The (101) surface of InGa2Te4 in I-42m (16.3 Å film) was studied in HSE06 hybrid DFT (remark: doubtful: it includes the strain energy of another functional's geometry), where its surface energy equals 0.19 J/m2.

PdRuF6 in R-3 was studied in HSE06 hybrid DFT, where its largest spin moment on one atom equals 1.720 μB.

Within MACE-MPA-0+D3(BJ) (machine-learned potential), the Ga₂AlP₂Sb (010) surface in Cm (4.0 Å thick layer) is found to have a surface energy of 0.78 J/m2.

Within SevenNet-l3i5 (machine-learned potential), Pd substituting for Pt (next to 10 Pt and 2 W) in WPt₈ in I4/mmm (site fraction 1/24) is found to have a substitution energy of -0.04 eV.

TiPt₂ in Immm was studied in vdW-DF-cx (remark: doubtful: it includes the strain energy of another functional's geometry), where its energy of formation equals -0.89 eV/atom.

Cu substituting for Pt (10-fold site) in ZrPt7Ge2 in Fmmm (1 in 21) was studied in vdW-DF2 (remark: doubtful: it includes the strain energy of another functional's geometry), where its substitution energy equals 0.54 eV.

A neutral vacant Sn site (site 2 of 3) in Sr₂Ir₃AgSn₄ in P-4m2 (calculated in a cell of 30 atoms) was studied in r2SCAN meta-GGA, where its density of states within about 0.4 eV of the Fermi level equals 0.586 states/eV per atom.

HBiSe₂O₆ in Cc was studied in r2SCAN+D3(BJ), where its mean electron mass equals 1.28 m_e.

Within MVS, a (101) film of Au2SiTe4 (about 10 Å thick (on the ordered crystal's own axes)) is found to have a density of states within about 0.2 eV of the Fermi level of 0.592 states/eV per atom.

A neutral Te vacancy (site 8 of 8) in CdZn7Te8 in P3m1 (48-atom cell) was studied in HSE06 hybrid DFT, where its mean outward shift of the defect site's first shell of neighbours equals -0.058 Å and its largest shift of a host atom equals 1.267 Å.

A neutral vacant Al site (next to 8 Al and 2 Rh) in CaRhAl₁₁ in P-1 (calculated in a cell of 26 atoms) was studied in HSE06 hybrid DFT, where its density of states within about 0.4 eV of the Fermi level equals 0.312 states/eV per atom.

Within DFT-LDA, the V₃Mo (001) surface in Cmcm (4.3 Å thick layer) is found to have a density of states within about 0.2 eV of the Fermi level of 1.598 states/eV per atom.

Sn2Si5C in I-4 was studied in r2SCAN meta-GGA, where its bulk modulus equals 95 GPa.

Within GGA-PBEsol, the LaY₃Ag₂ (110) surface in P4/mmm (10.1 Å thick layer) is found to have a calculated band gap of 0.00 eV.

Within HSE06 hybrid DFT, the CoNi₃ (10-10) surface in R-3m (4.2 Å thick layer) (remark: doubtful: the cells may be in different spin or electronic states, so their differences needn't come from the stated change) is found to have a density of states within about 0.2 eV of the Fermi level of 0.266 states/eV per atom, a spin polarisation near the Fermi level of -15.54 % and a largest spin moment on one atom of 2.159 μB.

Within HSE06 hybrid DFT, an ultrathin sheet of Ge₂SeTe in R3m (2L) (remark: doubtful: the run may have ended in a false, metastable or unconverged electronic or spin state) is found to have a calculated band gap of 0.00 eV.